- Zn2Pt2Mg (P4/mbm, No. 127): r²SCAN electrons per atom (filled shells, Pt 5d) 9.4, band centre from the Fermi level (filled shells, Pt 5d) -3.44 eV, electrons per atom (filled shells, Zn 3d) 10, band centre from the Fermi level (filled shells, Zn 3d) -7.48 eV
- La2Co3NiSi4 (P-4m2): r²SCAN electrons per atom (filled shells, Ni 3d) 8.9, band centre from the Fermi level (filled shells, Ni 3d) -2.36 eV, electrons per atom (filled shells, Si 3p) 3.0, band centre from the Fermi level (filled shells, Si 3p) -3.27 eV
- C6H14CuN8O10 (P-1): r²SCAN+rVV10 electrons per atom (filled shells, Cu 3d) 9.2, band centre from the valence band top (filled shells, Cu 3d) -2.15 eV, electrons per atom (filled shells, C 2p) 2.1, band centre from the valence band top (filled shells, C 2p) -6.34 eV, electrons per atom (filled shells, O 2p) 4.6, band centre from the valence band top (filled shells, O 2p) -3.86 eV
- HgGeI4 (C2/m, No. 12): r²SCAN+rVV10 electrons per atom (filled shells, Hg 5d) 10, band centre from the valence band top (filled shells, Hg 5d) -6.43 eV, electrons per atom (filled shells, Ge 4s) 2.0, band centre from the valence band top (filled shells, Ge 4s) -6.47 eV, electrons per atom (filled shells, Ge 4p) 1.9, electrons per atom (filled shells, I 5p) 5.3
- HfRuGa (P-62m): r²SCAN electrons per atom (filled shells, Ga 4p) 2.3, band centre from the Fermi level (filled shells, Ga 4p) -3.07 eV
- TiCs3S3 (P2_1/c, No. 14): r²SCAN+rVV10 electrons per atom (filled shells, Cs 5p) 6.0, band centre from the valence band top (filled shells, Cs 5p) -10.22 eV, electrons per atom (filled shells, Ti 3d) 2.8, band centre from the valence band top (filled shells, Ti 3d) -2.73 eV, electrons per atom (filled shells, S 3p) 5.1, band centre from the valence band top (filled shells, S 3p) -3.43 eV
- NH4FeS2O8 (R3, No. 146): r²SCAN+U+rVV10 electrons per atom (filled shells, N 2p) 4.2, band centre from the valence band top (filled shells, N 2p) -6.49 eV, electrons per atom (filled shells, H 1s) 0.5, band centre from the valence band top (filled shells, H 1s) -6.61 eV, electrons per atom (filled shells, Fe 3d) 5.6, band centre from the valence band top (filled shells, Fe 3d) -5.84 eV
- RhY6O12 (R-3, No. 148): r²SCAN electrons per atom (filled shells, Y 4d) 1.2, band centre from the valence band top (filled shells, Y 4d) -2.16 eV, electrons per atom (filled shells, Rh 4d) 6.4, band centre from the valence band top (filled shells, Rh 4d) -4.61 eV, electrons per atom (filled shells, O 2p) 4.9, band centre from the valence band top (filled shells, O 2p) -1.69 eV
- CrYbSb3 (Pbcm, No. 57): r²SCAN electrons per atom (filled shells, Yb 5d) 2.0, electrons per atom (filled shells, Yb 4f) 13.7, band centre from the Fermi level (filled shells, Yb 4f) -0.35 eV, electrons per atom (filled shells, Cr 3d) 5.0, band centre from the Fermi level (filled shells, Cr 3d) -2.36 eV, electrons per atom (filled shells, Sb 5s) 1.6
- Bi3GeS6 (Cmc2_1, No. 36): r²SCAN+rVV10 electrons per atom (filled shells, S 3p) 4.6, band centre from the Fermi level (filled shells, S 3p) -4.09 eV
- Na4NpO11C3 (Cc, No. 9): r²SCAN+U electrons per atom (filled shells, Np 6d) 1.7, band centre from the valence band top (filled shells, Np 6d) -3.79 eV, electrons per atom (filled shells, Np 5f) 3.6, band centre from the valence band top (filled shells, Np 5f) -1.53 eV, electrons per atom (filled shells, C 2p) 1.4, band centre from the valence band top (filled shells, C 2p) -5.50 eV
- In4AuPdBa2 (Amm2, No. 38): r²SCAN electrons per atom (filled shells, In 5s) 1.3, band centre from the Fermi level (filled shells, In 5s) -5.31 eV, electrons per atom (filled shells, In 5p) 2.4, band centre from the Fermi level (filled shells, In 5p) -2.44 eV
- Ga2Te3 (P2_1/c, No. 14): r²SCAN+rVV10 electrons per atom (filled shells, Ga 4s) 1.2, band centre from the valence band top (filled shells, Ga 4s) -6.99 eV, electrons per atom (filled shells, Ga 4p) 1.9, electrons per atom (filled shells, Te 5s) 1.7, band centre from the valence band top (filled shells, Te 5s) -10.90 eV, electrons per atom (filled shells, Te 5p) 4.2
- LaMg3Ag2 (C2/m): r²SCAN electrons per atom (filled shells, La 5d) 2.4, band centre from the Fermi level (filled shells, La 5d) -1.45 eV, electrons per atom (filled shells, La 4f) 0.1, band centre from the Fermi level (filled shells, La 4f) -1.29 eV, electrons per atom (filled shells, Ag 4d) 9.8, band centre from the Fermi level (filled shells, Ag 4d) -5.22 eV
- KCdRhF6 (Imma): r²SCAN electrons per atom (filled shells, F 2p) 5.7, band centre from the valence band top (filled shells, F 2p) -4.17 eV
- In2NiTb (Cmcm, No. 63): r²SCAN electrons per atom (filled shells, Tb 5d) 2.2, band centre from the Fermi level (filled shells, Tb 5d) -2.21 eV, electrons per atom (filled shells, Ni 3d) 8.9, band centre from the Fermi level (filled shells, Ni 3d) -1.69 eV, electrons per atom (filled shells, In 5s) 1.1, band centre from the Fermi level (filled shells, In 5s) -6.01 eV